* β-Ga2O3 (C2/m) containing Tl_Ga defects at 6.3×10²⁰ cm⁻³ (1.67% of all Ga sites), periodic array of neutral dopants, site beside 6 O, at the undoped r2SCAN lattice, a competing form, moved to the site beside 4 O, site symmetry m: DFT-r2SCAN (remark: not checked against measurements) energy relative to the preferred form with site symmetry m 0.26 eV, average distance from Tl to its nearest neighbors 2.082 Å, shortest nearest-neighbour bond length at the thallium atom 2.056 Å, largest first-shell Tl–neighbor separation 2.100 Å, deviation of the thallium position from the ideal site 0.04 Å